{"compound": "Al(C2H5)2(MeCp) adsorbed on Al-terminated D023-ZrAl3(110)", "method": "rev-vdW-DF2", "remark": "this method missed its lab check on binding energies; some starts fell apart, so it may be short-lived", "harmonic-oscillator adsorption free energy at 10 Pa, 200 °C [eV]": 0.19, "harmonic-oscillator adsorption free energy at 10 Pa, 300 °C [eV]": 0.48, "harmonic-oscillator adsorption free energy at 10 Pa, 400 °C [eV]": 0.77}
{"compound": "Al(CH2CHCH2)(CH3)2 adsorbed on Al-terminated NiAl(100)", "method": "r2SCAN+rVV10//rev-vdW-DF2", "remark": "the same calculation in rev-vdW-DF2 missed its lab check on binding energies", "harmonic-oscillator adsorption free energy at 10 Pa, 200 °C [eV]": -1.33, "harmonic-oscillator adsorption free energy at 10 Pa, 300 °C [eV]": -1.02, "harmonic-oscillator adsorption free energy at 10 Pa, 400 °C [eV]": -0.71}